| formula | symmetry | functional | result |
|---|---|---|---|
| AuCuInGaTe3Se | P1 | PET-OMat-S (machine-learned potential) | mean atomic volume 29.7 Å³/atom |
| niobium gallium carbide MAX phase | - | PET-OMAD-S (machine-learned potential) | formation energy from the elements -0.61 eV/atom |